Calculated properties

a free pair of neutral gold and lead atoms (most stable electronic state found within the spin-unrestricted approach) was studied in scalar-relativistic CCSD(T) (remark: unlike r2SCAN's), where its net number of unpaired spins (1.5 Å apart) equals 1.

Within scalar-relativistic r2SCAN, a free pair of neutral sulfur and manganese atoms (most stable electronic state found within the spin-unrestricted approach) is found to have a net number of unpaired spins (1.8 Å apart) of 5.

a free pair of neutral lutetium and bismuth atoms (most stable electronic state found within the spin-unrestricted approach) was studied in scalar-relativistic MP2 (remark: unlike r2SCAN's), where its net number of unpaired spins (1.4 Å apart) equals 0.00.

Within scalar-relativistic LDA, a free pair of neutral strontium and platinum atoms (most stable electronic state found within the spin-unrestricted approach) (remark: unlike r2SCAN's) is found to have a net number of unpaired spins (0.45 Å apart) of 2.

Within scalar-relativistic LDA, a free pair of neutral chlorine and titanium atoms (most stable electronic state found within the spin-unrestricted approach) (remark: unlike r2SCAN's) is found to have a net number of unpaired spins (1 Å apart) of 3, a net number of unpaired spins (1.1 Å apart) of 3 and a net number of unpaired spins (1.8 Å apart) of 1.

Within scalar-relativistic r2SCAN, a free pair of neutral hydrogen and platinum atoms (most stable electronic state found within the spin-unrestricted approach) is found to have a net number of unpaired spins (0.7 Å apart) of 1, a net number of unpaired spins (0.8 Å apart) of 1, a net number of unpaired spins (0.9 Å apart) of 1, a net number of unpaired spins (1 Å apart) of 1, a net number of unpaired spins (1.1 Å apart) of 1 and a net number of unpaired spins (1.2 Å apart) of 1.

a free pair of neutral cadmium and rhenium atoms (most stable electronic state found within the spin-unrestricted approach) was studied in scalar-relativistic r2SCAN, where its net number of unpaired spins (0.45 Å apart) equals 1, its net number of unpaired spins (0.5 Å apart) equals 1, its net number of unpaired spins (0.7 Å apart) equals 3, its net number of unpaired spins (0.8 Å apart) equals 3, its net number of unpaired spins (0.9 Å apart) equals 3 and its net number of unpaired spins (1 Å apart) equals 3.

an isolated pair of neutral Br and Lu atoms (lowest electronic state found, spin-unrestricted) was studied in scalar-relativistic r2SCAN, where its net number of unpaired spins (0.8 Å apart) equals 0.00, its net number of unpaired spins (0.9 Å apart) equals 2, its net number of unpaired spins (1.3 Å apart) equals 2, its net number of unpaired spins (1.4 Å apart) equals 0.00, its net number of unpaired spins (1.5 Å apart) equals 0.00 and its net number of unpaired spins (1.6 Å apart) equals 0.00.

Within scalar-relativistic MP2, a free pair of neutral potassium and bismuth atoms (most stable electronic state found within the spin-unrestricted approach) (remark: unlike r2SCAN's) is found to have a net number of unpaired spins (0.9 Å apart) of 0.00.

Within scalar-relativistic r2SCAN, a free pair of neutral beryllium and mercury atoms (most stable electronic state found within the spin-unrestricted approach) is found to have a net number of unpaired spins (0.15 Å apart) of 2, a net number of unpaired spins (0.2 Å apart) of 2, a net number of unpaired spins (0.25 Å apart) of 2, a net number of unpaired spins (0.3 Å apart) of 2, a net number of unpaired spins (0.35 Å apart) of 2 and a net number of unpaired spins (0.4 Å apart) of 2.

Within scalar-relativistic MP2, a free pair of neutral titanium and tellurium atoms (most stable electronic state found within the spin-unrestricted approach) (remark: unlike r2SCAN's) is found to have a net number of unpaired spins (1.1 Å apart) of 0.00 and a net number of unpaired spins (1.8 Å apart) of 0.00.

Within scalar-relativistic LDA, a free pair of neutral strontium and tellurium atoms (most stable electronic state found within the spin-unrestricted approach) (remark: unlike r2SCAN's) is found to have a net number of unpaired spins (0.45 Å apart) of 2 and a net number of unpaired spins (1.4 Å apart) of 0.00.

an isolated pair of neutral Si and Sc atoms (lowest electronic state found, spin-unrestricted) was studied in scalar-relativistic LDA (remark: unlike r2SCAN's), where its net number of unpaired spins (0.9 Å apart) equals 3.

an isolated pair of neutral Mg and I atoms (lowest electronic state found, spin-unrestricted) was studied in scalar-relativistic r2SCAN, where its net number of unpaired spins (1.8 Å apart) equals 1, its net number of unpaired spins (2 Å apart) equals 1, its net number of unpaired spins (2.2 Å apart) equals 1 and its net number of unpaired spins (2.4 Å apart) equals 1.

Within scalar-relativistic Hartree-Fock, a free pair of neutral nickel and silver atoms (most stable electronic state found within the spin-unrestricted approach) (remark: unlike r2SCAN's) is found to have a net number of unpaired spins (2 Å apart) of 3 and a net number of unpaired spins (2.2 Å apart) of 3.

a free pair of neutral scandium and cobalt atoms (most stable electronic state found within the spin-unrestricted approach) was studied in scalar-relativistic r2SCAN, where its net number of unpaired spins (1.1 Å apart) equals 0.00, its net number of unpaired spins (1.2 Å apart) equals 0.00, its net number of unpaired spins (1.3 Å apart) equals 0.00, its net number of unpaired spins (1.4 Å apart) equals 0.00, its net number of unpaired spins (1.5 Å apart) equals 0.00 and its net number of unpaired spins (1.6 Å apart) equals 0.00.

a free pair of neutral selenium and barium atoms (most stable electronic state found within the spin-unrestricted approach) was studied in scalar-relativistic r2SCAN, where its net number of unpaired spins (1.3 Å apart) equals 2, its net number of unpaired spins (1.4 Å apart) equals 2, its net number of unpaired spins (1.5 Å apart) equals 0.00, its net number of unpaired spins (1.8 Å apart) equals 0.00, its net number of unpaired spins (2 Å apart) equals 0.00 and its net number of unpaired spins (2.2 Å apart) equals 0.00.

Within scalar-relativistic r2SCAN, a free pair of neutral chlorine and tungsten atoms (most stable electronic state found within the spin-unrestricted approach) is found to have a net number of unpaired spins (0.7 Å apart) of 3, a net number of unpaired spins (0.8 Å apart) of 3, a net number of unpaired spins (0.9 Å apart) of 1, a net number of unpaired spins (1 Å apart) of 1, a net number of unpaired spins (1.1 Å apart) of 1 and a net number of unpaired spins (1.2 Å apart) of 1.

a free pair of neutral germanium and cesium atoms (most stable electronic state found within the spin-unrestricted approach) was studied in scalar-relativistic r2SCAN, where its net number of unpaired spins (2.4 Å apart) equals 1, its net number of unpaired spins (2.6 Å apart) equals 3 and its net number of unpaired spins (2.8 Å apart) equals 3.

Within scalar-relativistic r2SCAN, a free pair of neutral zinc and selenium atoms (most stable electronic state found within the spin-unrestricted approach) is found to have a net number of unpaired spins (2 Å apart) of 0.00 and a net number of unpaired spins (2.2 Å apart) of 0.00.

Within scalar-relativistic r2SCAN, an isolated pair of neutral Li and Mn atoms (lowest electronic state found, spin-unrestricted) is found to have a net number of unpaired spins (0.07 Å apart) of 2, a net number of unpaired spins (0.1 Å apart) of 2, a net number of unpaired spins (0.125 Å apart) of 2, a net number of unpaired spins (0.15 Å apart) of 2, a net number of unpaired spins (0.2 Å apart) of 2 and a net number of unpaired spins (0.25 Å apart) of 2.

Within scalar-relativistic r2SCAN, a free pair of neutral molybdenum and antimony atoms (most stable electronic state found within the spin-unrestricted approach) is found to have a net number of unpaired spins (0.8 Å apart) of 1, a net number of unpaired spins (0.9 Å apart) of 1, a net number of unpaired spins (1 Å apart) of 1, a net number of unpaired spins (1.1 Å apart) of 1, a net number of unpaired spins (1.2 Å apart) of 1 and a net number of unpaired spins (1.3 Å apart) of 1.

a free pair of neutral helium and rhenium atoms (most stable electronic state found within the spin-unrestricted approach) was studied in scalar-relativistic CCSD(T) (remark: unlike r2SCAN's), where its net number of unpaired spins (1 Å apart) equals 1.

Within scalar-relativistic r2SCAN, a free pair of neutral nitrogen and scandium atoms (most stable electronic state found within the spin-unrestricted approach) (remark: spin-contaminated, so the true ground state's may differ) is found to have a net number of unpaired spins (0.4 Å apart) of 0.00, a net number of unpaired spins (0.45 Å apart) of 0.00, a net number of unpaired spins (0.8 Å apart) of 0.00, a net number of unpaired spins (0.9 Å apart) of 0.00 and a net number of unpaired spins (1 Å apart) of 0.00.

Within scalar-relativistic r2SCAN, an isolated pair of neutral Sn and W atoms (lowest electronic state found, spin-unrestricted) is found to have a net number of unpaired spins (1.8 Å apart) of 4 and a net number of unpaired spins (2 Å apart) of 4.

Within scalar-relativistic r2SCAN, a free pair of neutral beryllium and krypton atoms (most stable electronic state found within the spin-unrestricted approach) is found to have a net number of unpaired spins (2.4 Å apart) of 0.00, a net number of unpaired spins (2.6 Å apart) of 0.00, a net number of unpaired spins (2.8 Å apart) of 0.00, a net number of unpaired spins (3 Å apart) of 0.00, a net number of unpaired spins (3.25 Å apart) of 0.00 and a net number of unpaired spins (3.5 Å apart) of 0.00.

Within scalar-relativistic CCSD(T), a free pair of neutral titanium and molybdenum atoms (most stable electronic state found within the spin-unrestricted approach) (remark: unlike r2SCAN's) is found to have a net number of unpaired spins (0.45 Å apart) of 0.00 and a net number of unpaired spins (1.6 Å apart) of 0.00.

Within scalar-relativistic ωB97M-V, an isolated pair of neutral B and Cu atoms (lowest electronic state found, spin-unrestricted) (remark: unlike r2SCAN's) is found to have a net number of unpaired spins (1.3 Å apart) of 0.00 and a net number of unpaired spins (1.4 Å apart) of 0.00.

an isolated pair of neutral P and Ga atoms (lowest electronic state found, spin-unrestricted) was studied in scalar-relativistic CCSD(T) (remark: unlike r2SCAN's), where its net number of unpaired spins (1.8 Å apart) equals 0.00.

a free pair of neutral calcium and krypton atoms (most stable electronic state found within the spin-unrestricted approach) was studied in scalar-relativistic LDA (remark: unlike r2SCAN's), where its net number of unpaired spins (1.1 Å apart) equals 2.

Within scalar-relativistic ωB97M-V, a free pair of neutral carbon and ruthenium atoms (most stable electronic state found within the spin-unrestricted approach) (remark: unlike r2SCAN's) is found to have a net number of unpaired spins (0.15 Å apart) of 0.00.

a free pair of neutral titanium and osmium atoms (most stable electronic state found within the spin-unrestricted approach) was studied in scalar-relativistic ωB97M-V (remark: unlike r2SCAN's), where its net number of unpaired spins (0.3 Å apart) equals 2 and its net number of unpaired spins (0.35 Å apart) equals 2.